Simulation summary

formula & space group & system & method & remark & result \\
\hline
Mo$_2$ZnMgO$_8$ & P2 & - & PET-OMAD-S (machine-learned potential) & - & volume 11 Å³/atom \\
Ga$_2$PdRh$_2$MnTi$_2$ & P$\bar{4}$m2 & - & DFT-PBEsol & - & lowest optical phonon at the zone centre (negative if imaginary) 134.4 cm⁻¹ \\
GaAl3B2N6 & P3m1 & - & DFT-PBEsol & - & formation energy -1.0 eV/atom \\
In2Ga3P5 & Imm2 & +1.6% biaxial strain in the (100) plane, other dimensions held & DFT-r2SCAN & - & hole mass (harmonic mean over directions) 0.223 m_e; energy relative to the unstrained cell 6.726 meV/atom; mean in-plane stress, positive in tension 2.912 GPa \\
La2YBiO4Te2 & Amm2 & -3% uniaxial strain along [010], other dimensions held & DFT-r2SCAN & - & hole mass (harmonic mean over directions) 0.610 m_e; energy relative to the unstrained cell 10.32 meV/atom; uniaxial stress, positive in tension -5.172 GPa \\
W2Ta3Ni & P4/mmm & +2.25% shear strain between [001] and [100] & r²SCAN+SOC & - & density of states within about 0.2 eV of the Fermi level 0.917 states/eV per atom; energy relative to the unstrained cell 1.782 meV/atom; shear stress 1.584 GPa \\
RhFeZr$_2$ & Fm$\bar{3}$m & - & DFT-r2SCAN & - & net magnetic moment 0.3 μB/atom \\
La3CuHfS7 & P63 & - & DFT-r2SCAN & doubtful: it relaxed to a cell whose proportions differ from the given one's by over 8% & formation energy -2.1 eV/atom \\
In$_5$Ir$_2$Ba & Immm & - & MACE-MPA-0 (machine-learned potential) & - & shear modulus (Hill average) 25.32 GPa; Young's modulus (Hill average) 66.18 GPa; Poisson's ratio (Hill average) 0.307; longitudinal speed of sound in a polycrystal 3.168 km/s; transverse speed of sound in a polycrystal 1.672 km/s; elastic Debye temperature 190.1 K \\
Bi4P3Se & Pm & - & DFT-HSE06 & doubtful: it relaxed to a cell whose proportions differ from the given one's by over 8% & volume 26 Å³/atom \\
Pt$_2$TaS$_2$Se$_4$ & P3m1 & uniaxial strain ε = +2% along [11$\bar{2}$0] & HSE06+D3(BJ) & - & density of states within about 0.2 eV of the Fermi level 0.189 states/eV per atom \\
FeLiBr$_2$I$_2$ & C2 & +1.5% equibiaxial strain in (001), other strain components zero & DFT-HSE06 & - & net magnetic moment 0.0 μB/atom \\
Pd$_5$Co & Cmmm & - & MEAM (force field) & - & shear modulus (Hill average) 85.36 GPa; Young's modulus (Hill average) 228.2 GPa; Poisson's ratio (Hill average) 0.337; longitudinal speed of sound in a polycrystal 5.441 km/s; transverse speed of sound in a polycrystal 2.699 km/s; elastic Debye temperature 374.6 K \\
NbPbCaNaO$_6$ & F$\bar{4}$3m & - & TPSS & - & volume 14 Å³/atom \\
HgSbAs & P3m1 & - & DFT-HSE06 & doubtful: it relaxed to a cell whose proportions differ from the given one's by over 8% & density of states within about 0.2 eV of the Fermi level 0.228 states/eV per atom; mean Fermi velocity 8.799 10⁵ m/s \\
Pd$_8$TaZr & Cmmm & - & MACE-MPA-0 (machine-learned potential) & without LO-TO splitting & highest zone-center phonon frequency 199 cm-1 \\
C4H6N2O4 & P-1 & at 1 GPa & r²SCAN+D3(BJ)-ATM & doubtful & mean electron effective mass 5.22 m_e \\
ZrTaC$_2$ & C2/m & - & DFT (LDA) & - & volume 12 Å³/atom \\
AlIn$_2$Cd$_3$ & Cmmm & biaxially strained by -2.4% in the (001) plane & DFT-r2SCAN & - & volume 23 Å³/atom \\
Nb5W2 & R-3m & - & OFR2 & - & density of states within about 0.2 eV of the Fermi level 1.031 states/eV per atom \\
GaAuY & C2/m & - & DFT-r2SCAN & - & volume 21 Å³/atom \\
CeRu2As2 & I4/mmm & -1% biaxial strain in the (001) plane & PET-OMat-S (machine-learned potential) & - & energy relative to the unstrained cell 2.412 meV/atom; mean in-plane stress, positive in tension -2.101 GPa \\
Ti$_{2}$NbWCo$_{4}$Al$_{4}$ & Cm & - & DFT-PBEsol & - & computed band gap 0.0 eV \\
ScAgIn2 & P4/mmm & P4/mmm order with 67% unlike pairs & DFT-PBEsol & - & density of states within about 0.4 eV of the Fermi level 0.545 states/eV per atom \\
VMn$_3$Ag$_3$Te$_8$ & R$\bar{3}$m & - & DFT-PBEsol & - & volume 24 Å³/atom \\
InB$_4$N$_5$ & Imm2 & - & GFN1-xTB (tight binding) & doubtful: it relaxed to a cell whose proportions differ from the given one's by over 8% & lowest optical phonon at the zone centre (negative if imaginary) -418.0 cm⁻¹ \\
Ni$_2$Pt$_2$CoFe$_3$ & Pmmm & +1.5% strain along [100], no Poisson relaxation & DFT-PBEsol & - & mean distance to the nearest neighbour 2.558 Å; shortest distance from Fe to its first shell of neighbours 2.545 Å; longest distance from Fe to its first shell of neighbours 2.609 Å \\
Rh2Au & P-3m1 & - & PET-OMat-S (machine-learned potential) & - & shear modulus (Hill average) 71.00 GPa; Young's modulus (Hill average) 189.4 GPa; elastic constant C11 312.6 GPa; elastic constant C12 145.3 GPa; elastic constant C13 129.8 GPa; elastic constant C33 278.7 GPa \\
CdCu$_2$SiTe$_4$ & Ama2 & strained +6.75% in shear between [100] and [010] & DFT-HSE06 & - & computed band gap 1.2 eV \\
HfCo2Sn & P42/mmc & - & PET-OMat-S (machine-learned potential) & - & formation energy -0.2 eV/atom \\
InNi$_8$Ca$_3$ & R3m & under 5 GPa pressure & DFT-r2SCAN & - & lattice constant a 4.910 Å; lattice constant c 24.19 Å; density 6.950 g/cm³; mean distance to the nearest neighbour 2.573 Å; shortest distance from Ni to its first shell of neighbours 2.415 Å; longest distance from Ni to its first shell of neighbours 2.495 Å \\
InCd$_2$AuS$_4$ & I$\bar{4}$2m & - & LMBJ & - & mean electron effective mass 0.19 m_e \\